Computed values

Within r²SCAN, monolayer CuYP2S6 in the CuInP2S6 structure (in a form with the mobile ion in the middle plane, moved towards the other metal, on the polar form's lattice) (remark: not checked against measurements) is found to have a relative energy with respect to the polar structure of 168.34 meV per 10-atom cell.
Within ωB97M-V//ωB97X-D3(BJ), the gas-phase ion-pair formation e⁻ + GaCl2(iPr-amd) → GaCl2⁻ + iPr-amd⁺ (rearranged) + e⁻ (iPr-amd: N,N'-diisopropylacetamidinato) (remark: not checked against measurements) is found to have a thermochemical reaction threshold ΔE(0 K) of 6.67 eV.
Within rev-vdW-DF2//r²SCAN+rVV10, the reaction Pd* + Cl* + C2H6(g) → Pd(C2H5)* + HCl(g) at a top Pd atom (originally bonded to 4 Cl) on α-phase PdCl2(110) (1.55 nm² cell) (remark: not checked against measurements) is found to have a reaction energy of the ligand's uptake of 1.60 eV.
an extra B atom in amorphous Ti47N33O20 (relaxed from the largest voids, mean over sites) was studied in PBEsol on r²SCAN geometries (remark: not checked against measurements; a learned potential made the glass), where its solution energy with respect to elemental bulk B equals 0.67 eV.
A Ga atom (bonded to 4 O at 1.84 to 1.98 Å) in amorphous In-Ga-Zn oxide (In:Ga:Zn = 1:2:1) (defect-free, quenched sample 5) was studied in LAK on r²SCAN geometries (remark: such values missed their lab check; a learned potential made the glass), where its NQCC C_Q for Ga-71 equals 24.1 MHz.
a single Zn adatom at a close-packed step of Au(100) was studied in transition-state theory on r²SCAN+rVV10 (remark: this method missed its lab check on barriers; the prefactor is assumed, and may be tenfold off), where its frequency per pathway of exchange descent at the step edge at 25 °C equals 39000 s⁻¹, its frequency per pathway of exchange descent at the step edge at 100 °C equals 1.7e+06 s⁻¹, its frequency per pathway of exchange descent at the step edge at 250 °C equals 1.2e+08 s⁻¹ and its frequency per pathway of exchange descent at the step edge at 400 °C equals 1.4e+09 s⁻¹.
Within DD-PBE0 on HSE06 geometries, Sc incorporated on the La sublattice (Sc_La) in A-La2O3 (charge +1, spin 1/2, about Cs symmetry, nucleus: La with 7 O at 2.34 to 2.80 Å, 2.8 Å from the atom with the most spin, mean of 2 alike) is found to have a local spin population from Voronoi analysis of -0.005 electrons.
Within RPBE, the sulfur-containing [1-10] symmetric tilt boundary Σ11(113) in bcc molybdenum (1.01 solute atoms per nm²) (remark: the same calculation in r2SCAN missed its lab check) is found to have a most negative segregation energy among the sites, from the most stable site in bulk Mo (negative = attractive) of -2.45 eV.